Simulation summary

compound; symmetry; functional; PDOS(EF) of calcium 3d orbitals per eV per atom of Ca; PDOS(EF) of copper 3d orbitals per eV per atom of Cu; PDOS(EF) of zinc 3d orbitals per eV per atom of Zn
Ca3Cu4Zn2; C2/m; r2SCAN meta-GGA; 0.45; 0.064; 0.006